compound, space group, functional, result
Ba2IrPtGe, "P4/nmm, No. 129", r2SCAN, Ir-site V_zz 1.09 ×10²¹ V/m²; quadrupole asymmetry parameter for iridium 0.00; modulus of the iridium nuclear quadrupole coupling e²Qq/h 21.4 MHz; highest pure quadrupole resonance frequency of iridium 10.7 MHz; Pt-site V_zz 7.02 ×10²¹ V/m²; quadrupole asymmetry parameter for platinum 0.00
HfIrAl5, "P4/mmm, No. 123", r2SCAN, Ir-site V_zz 9.00 ×10²¹ V/m²; quadrupole asymmetry parameter for iridium 0.00
CsRb2HgF5, "I4/mcm, No. 140", r2SCAN, Hg-site V_zz -16.3 ×10²¹ V/m²; quadrupole asymmetry parameter for mercury 0.00; modulus of the mercury nuclear quadrupole coupling e²Qq/h 153 MHz; highest pure quadrupole resonance frequency of mercury 76.5 MHz
MnAu2F8, "P-1, No. 2", r²SCAN+U+rVV10, Mn-site V_zz 1.21 ×10²¹ V/m²; quadrupole asymmetry parameter for manganese 0.33; modulus of the manganese nuclear quadrupole coupling e²Qq/h 9.65 MHz; Au-site V_zz -21.9 ×10²¹ V/m²; quadrupole asymmetry parameter for gold 0.57
NiPt, I41/amd, r2SCAN, Pt-site V_zz -3.80 ×10²¹ V/m²; quadrupole asymmetry parameter for platinum 0.00
Y3IrIn3Si2, P-62m, r2SCAN, Ir-site V_zz 7.14 ×10²¹ V/m²; quadrupole asymmetry parameter for iridium 0.00; modulus of the iridium nuclear quadrupole coupling e²Qq/h 141 MHz; highest pure quadrupole resonance frequency of iridium 70.5 MHz
Sr3Pt2Sb4, "C2/m, No. 12", r²SCAN+rVV10, Pt-site V_zz 13.3 ×10²¹ V/m²; quadrupole asymmetry parameter for platinum 0.90
K3Au2, Immm, r2SCAN, Au-site V_zz -11.1 ×10²¹ V/m²; quadrupole asymmetry parameter for gold 0.66; modulus of the gold nuclear quadrupole coupling e²Qq/h 146 MHz; highest pure quadrupole resonance frequency of gold 78.3 MHz
Mn6RuIr, "P4/m, No. 83", r2SCAN, Ru-site V_zz -0.30 ×10²¹ V/m²; modulus of the ruthenium nuclear quadrupole coupling e²Qq/h 3.39 MHz; highest pure quadrupole resonance frequency of ruthenium 1.02 MHz; Ir-site V_zz 1.06 ×10²¹ V/m²; quadrupole asymmetry parameter for iridium 0.00
LaNiIr, "P-6m2, No. 187", r2SCAN, Ir-site V_zz 11.9 ×10²¹ V/m²; quadrupole asymmetry parameter for iridium 0.00; modulus of the iridium nuclear quadrupole coupling e²Qq/h 235 MHz; highest pure quadrupole resonance frequency of iridium 117 MHz
Sc2Pt3AuSi4, "P-4m2, No. 115", r2SCAN, Au-site V_zz -4.26 ×10²¹ V/m²; quadrupole asymmetry parameter for gold 0.00
Mg3AuAl3Ge2, "P-62m, No. 189", r2SCAN, Au-site V_zz -4.27 ×10²¹ V/m²; quadrupole asymmetry parameter for gold 0.00
Ba3Au2Sn7, "Cmmm, No. 65", r2SCAN, Au-site V_zz 3.05 ×10²¹ V/m²; quadrupole asymmetry parameter for gold 0.30; modulus of the gold nuclear quadrupole coupling e²Qq/h 40.4 MHz; highest pure quadrupole resonance frequency of gold 20.5 MHz
MnNiIr2, "P4/mmm, No. 123", r2SCAN, Mn-site V_zz -0.97 ×10²¹ V/m²; modulus of the manganese nuclear quadrupole coupling e²Qq/h 7.74 MHz; highest pure quadrupole resonance frequency of manganese 2.32 MHz
Ni2PtAu, "P4/mmm, No. 123", r2SCAN, Pt-site V_zz 3.43 ×10²¹ V/m²; quadrupole asymmetry parameter for platinum 0.00
Y3Cu4Au2, "C2/m, No. 12", r2SCAN, Au-site V_zz 31.1 ×10²¹ V/m²; quadrupole asymmetry parameter for gold 0.20; modulus of the gold nuclear quadrupole coupling e²Qq/h 412 MHz; highest pure quadrupole resonance frequency of gold 207 MHz
ordered AuIn0.5Ga0.5, "C2/m, No. 12", r2SCAN, Au-site V_zz -1.26 ×10²¹ V/m²; quadrupole asymmetry parameter for gold 0.72; modulus of the gold nuclear quadrupole coupling e²Qq/h 16.7 MHz; highest pure quadrupole resonance frequency of gold 9.03 MHz
Sr2Ir2Si, "C2/c, No. 15", r2SCAN, Ir-site V_zz -33.5 ×10²¹ V/m²; quadrupole asymmetry parameter for iridium 0.60
Y3Pt2Ge3, "Cmcm, No. 63", r2SCAN, Pt-site V_zz 21.2 ×10²¹ V/m²; quadrupole asymmetry parameter for platinum 0.32
K3LiAuO4, "C2/c, No. 15", r2SCAN, Au-site V_zz 41.0 ×10²¹ V/m²; quadrupole asymmetry parameter for gold 0.18
Nb3Rh3Ir2, Pmmm, r2SCAN, Ir-site V_zz -3.39 ×10²¹ V/m²; quadrupole asymmetry parameter for iridium 0.62; modulus of the iridium nuclear quadrupole coupling e²Qq/h 66.8 MHz; highest pure quadrupole resonance frequency of iridium 35.5 MHz
SrAuIn, P-6m2, r2SCAN, Au-site V_zz 36.2 ×10²¹ V/m²; quadrupole asymmetry parameter for gold 0.00
Ba2HgS3, Pnma, r²SCAN+rVV10, Hg-site V_zz -3.71 ×10²¹ V/m²; quadrupole asymmetry parameter for mercury 0.43; modulus of the mercury nuclear quadrupole coupling e²Qq/h 34.7 MHz; highest pure quadrupole resonance frequency of mercury 17.9 MHz
La2Ir2Sn, "Immm, No. 71", r2SCAN, Ir-site V_zz 25.3 ×10²¹ V/m²; quadrupole asymmetry parameter for iridium 0.72
Ba12Ag6Zn, "Im-3, No. 204", r2SCAN, Zn-site V_zz 0.00 ×10²¹ V/m²
CaAuZn, "Imm2, No. 44", r2SCAN, Au-site V_zz 15.4 ×10²¹ V/m²; quadrupole asymmetry parameter for gold 0.10; modulus of the gold nuclear quadrupole coupling e²Qq/h 204 MHz; highest pure quadrupole resonance frequency of gold 102 MHz
ZrRhPt, P63/mmc, r2SCAN, Pt-site V_zz -13.5 ×10²¹ V/m²; quadrupole asymmetry parameter for platinum 0.00
IrPtCu2, "R-3m, No. 166", r2SCAN, Ir-site V_zz 5.32 ×10²¹ V/m²; quadrupole asymmetry parameter for iridium 0.00; modulus of the iridium nuclear quadrupole coupling e²Qq/h 105 MHz; highest pure quadrupole resonance frequency of iridium 52.5 MHz; Pt-site V_zz 1.77 ×10²¹ V/m²; quadrupole asymmetry parameter for platinum 0.00
Nb3Ir2Se10, "P-1, No. 2", r²SCAN+rVV10, Ir-site V_zz 15.9 ×10²¹ V/m²; quadrupole asymmetry parameter for iridium 0.40; modulus of the iridium nuclear quadrupole coupling e²Qq/h 313 MHz; highest pure quadrupole resonance frequency of iridium 161 MHz
IrHCl6, "C2/m, No. 12", r²SCAN+rVV10, Ir-site V_zz -18.5 ×10²¹ V/m²; quadrupole asymmetry parameter for iridium 0.71; modulus of the iridium nuclear quadrupole coupling e²Qq/h 365 MHz; highest pure quadrupole resonance frequency of iridium 197 MHz
HfIrGe, "P-62m, No. 189", r2SCAN, Hf-site V_zz -4.89 ×10²¹ V/m²; quadrupole asymmetry parameter for hafnium 0.08; modulus of the hafnium nuclear quadrupole coupling e²Qq/h 399 MHz; highest pure quadrupole resonance frequency of hafnium 85.4 MHz; Ir-site V_zz -8.37 ×10²¹ V/m²; quadrupole asymmetry parameter for iridium 0.02
Ba5Si, "C2/m, No. 12", r2SCAN, Si-site V_zz -2.56 ×10²¹ V/m²; quadrupole asymmetry parameter for silicon 0.29